{"formula": "AlB2-type BaGa2", "xc": "DFT (r2SCAN)", "E_form [eV per atom]": -0.6}
{"formula": "Zn3Ga4 intermetallic", "sg": "R-3, #148", "xc": "DFT (r2SCAN)", "E_form [eV per atom]": 0.1}